According to HSE06, Ge incorporated on the C sublattice in 3C-SiC (F-43m, cubic) (defect charge +2, spin magnetic moment 2 μ_B) (remark: rough, as its electronic state depends on the k-points) has a distance from Ge to Si (the nearest Si) of 2.22 Å, a stretching force constant between Ge and Si (the nearest Si) of 15.0 eV/Å², a distance from Ge to Si (the 2nd to 4th nearest Si) of 2.23 Å and a stretching force constant between Ge and Si (the 2nd to 4th nearest Si) of 11.7 eV/Å².